Calculated properties

Hg₉Zn₁₁Se₁₆S₄ [I4̄]; r2SCAN+rVV10; ionisation energy of a hydrogen-like donor 4.6 meV; aB* of a hydrogen-like donor 106.9 Å; total (electronic + ionic) dielectric constant ε0 for screening of a point charge 14.6
CaMgTe₂ [Fd3̄m]; r2SCAN+rVV10; ionisation energy of a hydrogen-like donor 33.1 meV; aB* of a hydrogen-like donor 14.5 Å; total (electronic + ionic) dielectric constant ε0 for screening of a point charge 14.9
Pb₂CdS₃ [P3̄m1]; r2SCAN+rVV10; ionisation energy of a hydrogen-like donor 0.7 meV; aB* of a hydrogen-like donor 126.9 Å; total (electronic + ionic) dielectric constant ε0 for screening of a point charge 79.0
HgCdBe3Se5 [P21]; r2SCAN+rVV10; ionisation energy of a hydrogen-like donor 33.0 meV; aB* of a hydrogen-like donor 21.1 Å; total (electronic + ionic) dielectric constant ε0 for screening of a point charge 10.3
MgZnO₂ [I4₁/amd]; r2SCAN meta-GGA; ionisation energy of a hydrogen-like donor 22.06 meV; aB* of a hydrogen-like donor 21.0 Å; total (electronic + ionic) dielectric constant ε0 for screening of a point charge 15.4
chalcopyrite CuGaTe₂; r2SCAN+rVV10; ionisation energy of a hydrogen-like donor 6.1 meV; aB* of a hydrogen-like donor 88.8 Å; total (electronic + ionic) dielectric constant ε0 for screening of a point charge 13.3
InGeSiAs [Cc]; r2SCAN meta-GGA; ionisation energy of a hydrogen-like donor 2.5 meV; aB* of a hydrogen-like donor 171.5 Å; total (electronic + ionic) dielectric constant ε0 for screening of a point charge 16.6
CaMgS₂ [R3̄m]; r2SCAN meta-GGA; ionisation energy of a hydrogen-like donor 58.1 meV; aB* of a hydrogen-like donor 9.7 Å; total (electronic + ionic) dielectric constant ε0 for screening of a point charge 12.6
Mg₅Zn₄O₉ [Cmc2₁]; r2SCAN meta-GGA; ionisation energy of a hydrogen-like donor 110.82 meV; aB* of a hydrogen-like donor 9.5 Å; total (electronic + ionic) dielectric constant ε0 for screening of a point charge 6.9
LiZnGaAs₂ [P4̄m2]; r2SCAN+rVV10; ionisation energy of a hydrogen-like donor 3.5 meV; aB* of a hydrogen-like donor 129.0 Å; total (electronic + ionic) dielectric constant ε0 for screening of a point charge 16.0
In₃GaN₄ [Pmn2₁]; r2SCAN meta-GGA; ionisation energy of a hydrogen-like donor 5.0 meV; aB* of a hydrogen-like donor 110.7 Å; total (electronic + ionic) dielectric constant ε0 for screening of a point charge 13.0
ZnGa₂SnAs₄ [I4̄2m]; r2SCAN+rVV10; ionisation energy of a hydrogen-like donor 2.7 meV; aB* of a hydrogen-like donor 181.5 Å; total (electronic + ionic) dielectric constant ε0 for screening of a point charge 14.5
Mg₃ZnSc₈Se₁₆ [P4̄m2]; r2SCAN meta-GGA; ionisation energy of a hydrogen-like donor 30.2 meV; aB* of a hydrogen-like donor 15.8 Å; total (electronic + ionic) dielectric constant ε0 for screening of a point charge 15.0
LaCuMgS₃ [Cmcm]; r2SCAN meta-GGA; ionisation energy of a hydrogen-like donor 39.0 meV; aB* of a hydrogen-like donor 9.8 Å; total (electronic + ionic) dielectric constant ε0 for screening of a point charge 18.8
NaSbTe₂ [Fd3̄m]; r2SCAN+rVV10; ionisation energy of a hydrogen-like donor 0.3 meV; aB* of a hydrogen-like donor 225.6 Å; total (electronic + ionic) dielectric constant ε0 for screening of a point charge 91.6
CuCdAlTe₃ [Cm]; r2SCAN+rVV10; ionisation energy of a hydrogen-like donor 15.9 meV; aB* of a hydrogen-like donor 42.5 Å; total (electronic + ionic) dielectric constant ε0 for screening of a point charge 10.6